Computed values

With PET-MAD-S 1.6 (machine-learned potential), we obtain for GaF₃ (R3̄m) a c44 of 98.08 GPa, a Poisson's ratio (Hill) of 0.289, a longitudinal acoustic velocity (polycrystalline average) of 7.294 km/s, a transverse acoustic velocity vT in polycrystalline form of 3.971 km/s and a θD from elastic constants of 557.1 K. With SG4, we obtain for mercury on the gallium site (Hg(Ga)) in LaRh₃Ga₂ (P6/mmm) (doped with 5.56% mercury) (remark: doubtful) a mean density of states in a window of roughly ±0.4 eV centred on EF of 0.498 states/eV per atom. Calculations on the (100) surface of Na2SrCoO4 (I-4) (11.4 Å film) with HISS yield a maximum local spin moment of 2.350 Bohr magnetons. Calculations on the (1 0 0) face of LaPdNiSb₂ (P4/nmm) (4.6 Å slab) with r²SCAN+rVV10 yield an electron work function of 4.2 eV. Calculations on a 2D sheet of V₂O₅ (P2₁/c) (1 layer thick) with HSE06+D3(BJ) (remark: doubtful) yield a harmonic mean of the directional hole effective masses of 5.360 m_0. Calculations on the (010) surface of Ga2Al3As4Sb (Imm2) (8.2 Å film) with r²SCAN-L yield a conduction band minimum below the vacuum level of 4.0 eV. Calculations on LaIr₂SnGe (Cmme) with r2SCAN yield a lattice constant a of 6.254 Å, a b-axis lattice constant of 6.256 Å and a c of 10.45 Å. With PBEsol, we obtain for Ba₄PdAu₃ (Pmm2) a mean density of states in a window of roughly ±0.4 eV centred on EF of 0.642 states/eV per atom. Calculations on the (1 0 1) face of Ti₆C₂N (P4₂/mnm) (8.7 Å slab) with HSE06 yield a mean density of states in a window of roughly ±0.2 eV centred on EF of 0.369 states/eV per atom. With PBEsol, we obtain for a neutral Au-on-Ag antisite in Au4AgCu2 (Pbam) (28-atom cell, from the pure elements) an E_form of 0.0 eV. Calculations on a neutral tungsten-on-silicon antisite (W(Si)) (site 1 of 5) in ordered W₀.₇₅Mo₀.₂₅Ge₀.₂₅Si₁.₇₅ (Imm2) (36-atom host supercell, chemical potentials taken from the elemental phases) with PBEsol yield an E_form of 4.0 eV. Calculations on the (1 1 0) face of ordered Ta₀.₅Nb₀.₅W (Fm3̄m) (4.5 Å slab) with r2SCAN yield an average nearest-neighbor distance of 2.658 Å, a film thickness (nucleus to nucleus) of 2.295 Å and a shortest interatomic contact of 2.652 Å. With HSEsol, we obtain for the (100) surface of Li4CuNCl2 (Immm) (7.2 Å film) an ionization potential of 4.1 eV. With HLE17, we obtain for In₂ZrSe₃ (P2₁/m) a calculated bandgap energy of 0.2 eV. With PET-OMAD-S (machine-learned potential), we obtain for the (0 1 0) face of La₅YSb₆ (C2/m) (6.8 Å slab) a surface formation energy of 0.8 J/m2. With EAM (force field), we obtain for the (112̄0) face of TiTaW (P3m1) (11.3 Å slab) a surface formation energy of 1.9 J/m2. Calculations on Zn2In4Se5S3 (Pm) with MACE-MPA-0+D3(BJ) (machine-learned potential) yield an isotropic shear modulus μ (Hill approximation) of 8.49 GPa, a VRH-averaged elastic modulus E of 23.45 GPa, a maximum zone-centre phonon frequency ω_max of the modelled cell of 337.7 cm-1, an excess enthalpy over a mechanical mixture of R3m ZnIn₂S₄ and R3m ZnIn₂Se₄ of 5.107 meV/atom and a Poisson's ratio (Hill) of 0.380. With r²SCAN-L, we obtain for PtCu₂Al₂ (P3m1) (remark: doubtful: it includes the strain energy of another functional's geometry) a ΔEf of -0.4 eV per atom. Calculations on the (0 1 0) face of Sr₂HfTe₄ (Pbam) (13.1 Å slab) with LDA (remark: doubtful: it includes the strain energy of another functional's geometry) yield a surface formation energy of 0.6 J/m2. Calculations on YPdAl (Pnma) with HSE03 yield a mean density of states in a window of roughly ±0.4 eV centred on EF of 0.428 states/eV per atom. With PBEsol+SOC, we obtain for a 2D sheet of HfVS₂Se₂ (Cm) (1 layer thick) a mean density of states in a window of roughly ±0.2 eV centred on EF of 0.497 states/eV per atom, a maximum local spin moment of 1.164 Bohr magnetons and a largest absolute orbital contribution to an atom's magnetic moment of 0.023 Bohr magnetons. Calculations on the (001) surface of Cs2HgBr (Cmcm) (7.7 Å film) with r²SCAN+SOC (remark: doubtful) yield a mean density of states in a window of roughly ±0.2 eV centred on EF of 0.408 states/eV per atom. With BEEF-vdW, we obtain for the (1 0 1) face of RhSn₂ (I4/mcm) (10.6 Å slab) a mean density of states in a window of roughly ±0.2 eV centred on EF of 0.584 states/eV per atom. Calculations on the (1 0 0) face of YAgS₂ (C2) (6.6 Å slab) with HISS yield a calculated direct gap Eg,dir of 3.564 eV. Calculations on Ni substituting for Ge in beta-Ge3N4 (P63/m) (1 in 18) with SOGGA yield a calculated maximum bandgap in the neighbourhood of the Fermi energy of 0.940 eV and a calculated HOMO-LUMO gap of 0.000 eV. With r²SCAN+rVV10, we obtain for manganese on the vanadium site (Mn(V)) in VTa₄NbC₆ (P3m1) (on 1 of 4 sublattice sites) an energy of substitution of 1.6 eV. Calculations on the (0 1 0) face of Sc₂InN₃ (C2/c) (9.6 Å slab) with r2SCAN yield an average nearest-neighbor distance of 2.158 Å, a film thickness (nucleus to nucleus) of 7.901 Å and a shortest interatomic contact of 2.102 Å. Calculations on iron on the selenium site (Fe(Se)) (site 1 of 2) in epsilon-InSe (doped with 25% iron) with r²SCAN+rVV10 yield a lattice constant a of 3.892 Å, a c of 15.97 Å, a mean dopant-site bond length (CN = 3) of 2.596 Å and a change in average atomic volume of -11.05 %. Calculations on the (001) surface of NiAu (P4/nmm) (6.9 Å film) with r²SCAN+rVV10 yield a surface formation energy of 1.3 J/m2. Calculations on MnPt₃Ni₈ (P2/m) with r2SCAN yield a mean density of states in a window of roughly ±0.4 eV centred on EF of 0.964 states/eV per atom, a spin polarization P close to the Fermi level of -60.65 % and a maximum local spin moment of 3.814 Bohr magnetons. Calculations on the (1 0 0) face of CaLa₂Ni₂ (Cmmm) (8.3 Å slab) with HSE06 (remark: doubtful: it includes the strain energy of another functional's geometry) yield a surface formation energy of 0.7 J/m2. Calculations on a neutral arsenic vacancy defect (Vac(As)) (site 3 of 5) in ordered GaP₀.₃₇₅As₀.₆₂₅ (R3m) (48-atom supercell) with r2SCAN (remark: doubtful: the moment doesn't fit the electron count, so bands are partly filled on this k-mesh) yield a total magnetization of the cell of 0.625 Bohr magnetons and a maximum local spin moment of 0.062 Bohr magnetons.